At the rev-vdW-DF2 level, CH2CNH* → CH2CN* + H* on η2-CuAl(001) (Al/Cu-terminated, axis convention b < c < a) shows a TS N···H distance (bond cleavage) of 1.69 Å, an absolute value of the transition-state imaginary frequency, frozen slab of 562 cm^-1, a net adsorbate charge at the transition state from Bader analysis of -1.89 e and a ΔE_ZPE‡ for the forward reaction of -0.21 eV.